{"formula": "monoclinic Ti3B2O", "sg": "C2/m, no. 12", "xc": "r2SCAN", "electronic DOS in a window of about ±0.4 eV centered on the Fermi energy [states/eV per atom]": 0.257, "G_VRH [GPa]": 120.1, "Young's modulus E in the Hill approximation [GPa]": 300.8, "polycrystalline Poisson's ratio ν (Hill average)": 0.252, "polycrystalline longitudinal sound velocity [km/s]": 8.827, "transverse wave speed c_T in a polycrystalline solid [km/s]": 5.080}
{"formula": "trigonal Mg2Y3Sn", "sg": "P-3m1, no. 164", "xc": "SevenNet-l3i5 (machine-learned potential)", "C44 [GPa]": 14.82, "polycrystalline Poisson's ratio ν (Hill average)": 0.334, "polycrystalline longitudinal sound velocity [km/s]": 3.997, "transverse wave speed c_T in a polycrystalline solid [km/s]": 1.995, "Θ_D (elastic) [K]": 222.8}
{"formula": "orthorhombic LiMgFeO3", "sg": "Imm2, no. 44", "case": "uniaxial [001] strain of -0.75%", "xc": "PBEsol", "remark": "doubtful: it relaxed to a cell whose proportions differ from the given one's by over 8%", "harmonic average of the effective mass of holes over crystal directions [m0]": 1.535, "highest spin moment of any atom [μB]": 3.807, "ΔE vs. the undeformed cell [meV per atom]": 0.392, "uniaxial stress (+ tensile, − compressive) [GPa]": -1.634}
{"formula": "tetragonal MnCo4Ge6", "sg": "I-42m, no. 121", "xc": "r2SCAN", "E_f [eV/atom]": -0.1}
{"formula": "triclinic Zn6S2Te3Se", "sg": "P1, no. 1", "case": "P = 2 GPa", "xc": "HSE06", "calculated min. direct gap [eV]": 2.297}
{"formula": "rhombohedral In2Ga5Bi7", "sg": "R3m, no. 160", "xc": "LDA", "electronic DOS in a window of about ±0.4 eV centered on the Fermi energy [states/eV per atom]": 0.145}
{"formula": "FePtF6", "sg": "R-3", "xc": "SCAN", "net magnetic moment μ [μB per atom]": 0.5}
{"formula": "monoclinic InPS", "sg": "C2/m, no. 12", "xc": "r²SCAN+D3(BJ)", "volume per atom [Å³ per atom]": 25}